Simulation summary

r²SCAN+rVV10//rev-vdW-DF2 gives MoOCl2 adsorbed on Mo(111) (remark: the same calculation in rev-vdW-DF2 missed its lab check on binding energies) a harmonic Gibbs free energy of adsorption at 10 Pa and 200 °C of -5.38 eV, a harmonic Gibbs free energy of adsorption at 10 Pa and 300 °C of -5.08 eV and a harmonic Gibbs free energy of adsorption at 10 Pa and 400 °C of -4.78 eV.

r²SCAN+rVV10//rev-vdW-DF2 gives the AlH(N(CH3)2)2 adsorbate on the Al/Co-terminated CoAl(110) slab (remark: the same calculation in rev-vdW-DF2 missed its lab check on binding energies; some starts fell apart, so it may be short-lived; the slab's lower magnetic state isn't used) a harmonic Gibbs free energy of adsorption at 10 Pa and 200 °C of -2.09 eV, a harmonic Gibbs free energy of adsorption at 10 Pa and 300 °C of -1.79 eV and a harmonic Gibbs free energy of adsorption at 10 Pa and 400 °C of -1.48 eV.

rev-vdW-DF2 predicts that MoCl3* on Si-terminated Mo5Si3(110) (remark: this method missed its lab check on binding energies) has a harmonic Gibbs free energy of adsorption at 10 Pa and 200 °C of -3.44 eV, a harmonic Gibbs free energy of adsorption at 10 Pa and 300 °C of -3.15 eV and a harmonic Gibbs free energy of adsorption at 10 Pa and 400 °C of -2.86 eV.

rev-vdW-DF2 gives NiI2* on Al/Ni-terminated NiAl(110) (remark: this method missed its lab check on binding energies) a harmonic Gibbs free energy of adsorption at 10 Pa and 200 °C of -2.22 eV, a harmonic Gibbs free energy of adsorption at 10 Pa and 300 °C of -1.94 eV and a harmonic Gibbs free energy of adsorption at 10 Pa and 400 °C of -1.67 eV.

RPBE//rev-vdW-DF2 gives Al(MeCp) adsorbed on Al/Sc-terminated Al3Sc(111) (remark: the same calculation in rev-vdW-DF2 missed its lab check on binding energies) a harmonic Gibbs free energy of adsorption at 10 Pa and 200 °C of 0.05 eV, a harmonic Gibbs free energy of adsorption at 10 Pa and 300 °C of 0.31 eV and a harmonic Gibbs free energy of adsorption at 10 Pa and 400 °C of 0.56 eV.

optB88-vdW//rev-vdW-DF2 gives SiO adsorbed on Si-terminated MnP-type RhSi(011) (axes b < a < c) (remark: the same calculation in rev-vdW-DF2 missed its lab check on binding energies) a harmonic Gibbs free energy of adsorption at 10 Pa and 200 °C of -1.68 eV, a harmonic Gibbs free energy of adsorption at 10 Pa and 300 °C of -1.43 eV and a harmonic Gibbs free energy of adsorption at 10 Pa and 400 °C of -1.18 eV.

r²SCAN+rVV10//rev-vdW-DF2 predicts that acetylacetone (Hacac) adsorbed on the Pt(111) surface (Hacac: acetylacetone (enol)) (remark: the same calculation in rev-vdW-DF2 missed its lab check on binding energies) has a harmonic Gibbs free energy of adsorption at 10 Pa and 200 °C of -0.18 eV, a harmonic Gibbs free energy of adsorption at 10 Pa and 300 °C of 0.12 eV and a harmonic Gibbs free energy of adsorption at 10 Pa and 400 °C of 0.43 eV.

r²SCAN+rVV10//rev-vdW-DF2 gives CH2CCH2 bound to the (001) face of β-Mo2N terminated by both molybdenum and nitrogen (remark: the same calculation in rev-vdW-DF2 missed its lab check on binding energies) a harmonic Gibbs free energy of adsorption at 10 Pa and 200 °C of -1.92 eV, a harmonic Gibbs free energy of adsorption at 10 Pa and 300 °C of -1.64 eV and a harmonic Gibbs free energy of adsorption at 10 Pa and 400 °C of -1.37 eV.

optB88-vdW//rev-vdW-DF2 gives SiH3F* on Si-terminated NiSi2(111) (remark: the same calculation in rev-vdW-DF2 missed its lab check on binding energies) a harmonic Gibbs free energy of adsorption at 10 Pa and 200 °C of 0.76 eV, a harmonic Gibbs free energy of adsorption at 10 Pa and 300 °C of 0.97 eV and a harmonic Gibbs free energy of adsorption at 10 Pa and 400 °C of 1.17 eV.

RPBE//rev-vdW-DF2 gives NO(ads) on Rh(211) (remark: the same calculation in rev-vdW-DF2 missed its lab check on binding energies) a harmonic Gibbs free energy of adsorption at 10 Pa and 200 °C of -1.17 eV, a harmonic Gibbs free energy of adsorption at 10 Pa and 300 °C of -0.93 eV and a harmonic Gibbs free energy of adsorption at 10 Pa and 400 °C of -0.69 eV.

rev-vdW-DF2 gives Al(CH3)ClI* on Al-terminated θ-CuAl2(001) (remark: this method missed its lab check on binding energies) a harmonic Gibbs free energy of adsorption at 10 Pa and 200 °C of -0.45 eV, a harmonic Gibbs free energy of adsorption at 10 Pa and 300 °C of -0.17 eV and a harmonic Gibbs free energy of adsorption at 10 Pa and 400 °C of 0.10 eV.

r²SCAN+rVV10//rev-vdW-DF2 predicts that cyclo[C(CH2CH3)(SiI3)CHCHCHCH] on Si-terminated IrSi(011) (axes b < a < c) (remark: the same calculation in rev-vdW-DF2 missed its lab check on binding energies) has a harmonic Gibbs free energy of adsorption at 10 Pa and 200 °C of -0.63 eV, a harmonic Gibbs free energy of adsorption at 10 Pa and 300 °C of -0.28 eV and a harmonic Gibbs free energy of adsorption at 10 Pa and 400 °C of 0.06 eV.

rev-vdW-DF2 predicts that SiCl2I2 adsorbed on Si-terminated TaSi2(10-12) (remark: this method missed its lab check on binding energies) has a harmonic Gibbs free energy of adsorption at 10 Pa and 200 °C of 0.73 eV, a harmonic Gibbs free energy of adsorption at 10 Pa and 300 °C of 0.99 eV and a harmonic Gibbs free energy of adsorption at 10 Pa and 400 °C of 1.25 eV.

optB88-vdW//rev-vdW-DF2 gives AlH(CH3)Cl adsorbed on Al-terminated Al3Ta(110) (remark: the same calculation in rev-vdW-DF2 missed its lab check on binding energies) a harmonic Gibbs free energy of adsorption at 10 Pa and 200 °C of -0.62 eV, a harmonic Gibbs free energy of adsorption at 10 Pa and 300 °C of -0.34 eV and a harmonic Gibbs free energy of adsorption at 10 Pa and 400 °C of -0.08 eV.

r²SCAN+rVV10//rev-vdW-DF2 predicts that Si3H8 adsorbed on Si/Ti-terminated Ti5Si3(0001) (remark: the same calculation in rev-vdW-DF2 missed its lab check on binding energies; run without spin, with rev-vdW-DF2's change with spin added; the program warned about an electronic state) has a harmonic Gibbs free energy of adsorption at 10 Pa and 200 °C of -1.38 eV, a harmonic Gibbs free energy of adsorption at 10 Pa and 300 °C of -1.10 eV and a harmonic Gibbs free energy of adsorption at 10 Pa and 400 °C of -0.82 eV.

rev-vdW-DF2 gives SiH3N(CH3)2* on Si-terminated Mo3Si(110) (remark: this method missed its lab check on binding energies) a harmonic Gibbs free energy of adsorption at 10 Pa and 200 °C of -0.78 eV, a harmonic Gibbs free energy of adsorption at 10 Pa and 300 °C of -0.48 eV and a harmonic Gibbs free energy of adsorption at 10 Pa and 400 °C of -0.18 eV.

optB88-vdW//rev-vdW-DF2 gives HMe-amd adsorbed on Cu(111) (HMe-amd: N,N'-dimethylacetamidine) (remark: the same calculation in rev-vdW-DF2 missed its lab check on binding energies) a harmonic Gibbs free energy of adsorption at 10 Pa and 200 °C of 0.24 eV, a harmonic Gibbs free energy of adsorption at 10 Pa and 300 °C of 0.50 eV and a harmonic Gibbs free energy of adsorption at 10 Pa and 400 °C of 0.77 eV.

rev-vdW-DF2 predicts that CH3CHNCH3(ads) on Ru(10-11) (remark: this method missed its lab check on binding energies) has a harmonic Gibbs free energy of adsorption at 10 Pa and 200 °C of -0.91 eV, a harmonic Gibbs free energy of adsorption at 10 Pa and 300 °C of -0.62 eV and a harmonic Gibbs free energy of adsorption at 10 Pa and 400 °C of -0.33 eV.

rev-vdW-DF2 gives HCHO* on Al-terminated Al3Ti(110) (remark: this method missed its lab check on binding energies) a harmonic Gibbs free energy of adsorption at 10 Pa and 200 °C of -0.28 eV, a harmonic Gibbs free energy of adsorption at 10 Pa and 300 °C of -0.02 eV and a harmonic Gibbs free energy of adsorption at 10 Pa and 400 °C of 0.24 eV.

rev-vdW-DF2 gives C6H6(ads) on Ni(111) (remark: this method missed its lab check on binding energies) a harmonic Gibbs free energy of adsorption at 10 Pa and 200 °C of -0.57 eV, a harmonic Gibbs free energy of adsorption at 10 Pa and 300 °C of -0.31 eV and a harmonic Gibbs free energy of adsorption at 10 Pa and 400 °C of -0.05 eV.

r²SCAN+rVV10//rev-vdW-DF2 gives adsorbed CH2NH on Si-terminated C54-TiSi2(111) (remark: the same calculation in rev-vdW-DF2 missed its lab check on binding energies) a harmonic Gibbs free energy of adsorption at 10 Pa and 200 °C of -0.59 eV, a harmonic Gibbs free energy of adsorption at 10 Pa and 300 °C of -0.31 eV and a harmonic Gibbs free energy of adsorption at 10 Pa and 400 °C of -0.05 eV.

rev-vdW-DF2 gives adsorbed Al(N(CH3)2)2[MeC(NMe)2] on the aluminum/iridium-terminated (110) surface of IrAl (Me-amd: N,N'-dimethylacetamidinate) (remark: this method missed its lab check on binding energies) a harmonic Gibbs free energy of adsorption at 10 Pa and 200 °C of -0.88 eV, a harmonic Gibbs free energy of adsorption at 10 Pa and 300 °C of -0.48 eV and a harmonic Gibbs free energy of adsorption at 10 Pa and 400 °C of -0.08 eV.

rev-vdW-DF2 gives SiH3F(ads) on Ir(211) (remark: this method missed its lab check on binding energies; some starts fell apart, so it may be short-lived) a harmonic Gibbs free energy of adsorption at 10 Pa and 200 °C of 0.72 eV, a harmonic Gibbs free energy of adsorption at 10 Pa and 300 °C of 0.92 eV and a harmonic Gibbs free energy of adsorption at 10 Pa and 400 °C of 1.12 eV.

r²SCAN+rVV10//rev-vdW-DF2 gives HF* on Co/Si-terminated CoSi(100) (remark: the same calculation in rev-vdW-DF2 missed its lab check on binding energies; the slab's lower magnetic state isn't used) a harmonic Gibbs free energy of adsorption at 10 Pa and 200 °C of 0.56 eV, a harmonic Gibbs free energy of adsorption at 10 Pa and 300 °C of 0.75 eV and a harmonic Gibbs free energy of adsorption at 10 Pa and 400 °C of 0.94 eV.

r²SCAN+rVV10//rev-vdW-DF2 predicts that CH3CHNC(CH3)NC(CH2)CH3 on Ni-terminated δ-Ni2Si(100), axes b < a < c (remark: the same calculation in rev-vdW-DF2 missed its lab check on binding energies) has a harmonic Gibbs free energy of adsorption at 10 Pa and 200 °C of -1.84 eV, a harmonic Gibbs free energy of adsorption at 10 Pa and 300 °C of -1.50 eV and a harmonic Gibbs free energy of adsorption at 10 Pa and 400 °C of -1.15 eV.

rev-vdW-DF2 gives MoOBr on Si-terminated tetragonal MoSi2(112) (remark: this method missed its lab check on binding energies) a harmonic Gibbs free energy of adsorption at 10 Pa and 200 °C of -4.28 eV, a harmonic Gibbs free energy of adsorption at 10 Pa and 300 °C of -3.99 eV and a harmonic Gibbs free energy of adsorption at 10 Pa and 400 °C of -3.69 eV.

r²SCAN+rVV10//rev-vdW-DF2 gives RuCp2 adsorbed on Al-terminated RuAl(100) (remark: the same calculation in rev-vdW-DF2 missed its lab check on binding energies) a harmonic Gibbs free energy of adsorption at 10 Pa and 200 °C of 0.59 eV, a harmonic Gibbs free energy of adsorption at 10 Pa and 300 °C of 0.83 eV and a harmonic Gibbs free energy of adsorption at 10 Pa and 400 °C of 1.06 eV.

optB88-vdW//rev-vdW-DF2 predicts that CO adsorbed on Co/Si-terminated CoSi2(110) (remark: the same calculation in rev-vdW-DF2 missed its lab check on binding energies) has a harmonic Gibbs free energy of adsorption at 10 Pa and 200 °C of -0.55 eV, a harmonic Gibbs free energy of adsorption at 10 Pa and 300 °C of -0.32 eV and a harmonic Gibbs free energy of adsorption at 10 Pa and 400 °C of -0.10 eV.

rev-vdW-DF2 gives C6H6 adsorbed on Al-terminated γ-TiAl(110) (remark: this method missed its lab check on binding energies) a harmonic Gibbs free energy of adsorption at 10 Pa and 200 °C of 0.61 eV, a harmonic Gibbs free energy of adsorption at 10 Pa and 300 °C of 0.83 eV and a harmonic Gibbs free energy of adsorption at 10 Pa and 400 °C of 1.04 eV.

rev-vdW-DF2 predicts that SiH3CH3/PtSi(011), Si-terminated, axes b < a < c (remark: this method missed its lab check on binding energies) has a harmonic Gibbs free energy of adsorption at 10 Pa and 200 °C of 0.74 eV, a harmonic Gibbs free energy of adsorption at 10 Pa and 300 °C of 0.95 eV and a harmonic Gibbs free energy of adsorption at 10 Pa and 400 °C of 1.15 eV.

rev-vdW-DF2 gives atomic I adsorbed on Si-terminated HfSi(210) (axes b < c < a) (remark: this method missed its lab check on binding energies) a harmonic Gibbs free energy of adsorption at 10 Pa and 200 °C of -1.95 eV, a harmonic Gibbs free energy of adsorption at 10 Pa and 300 °C of -1.75 eV and a harmonic Gibbs free energy of adsorption at 10 Pa and 400 °C of -1.54 eV.

optB88-vdW//rev-vdW-DF2 predicts that HF adsorbed on Si-terminated NbSi2(10-12) (remark: the same calculation in rev-vdW-DF2 missed its lab check on binding energies) has a harmonic Gibbs free energy of adsorption at 10 Pa and 200 °C of 0.70 eV, a harmonic Gibbs free energy of adsorption at 10 Pa and 300 °C of 0.89 eV and a harmonic Gibbs free energy of adsorption at 10 Pa and 400 °C of 1.07 eV.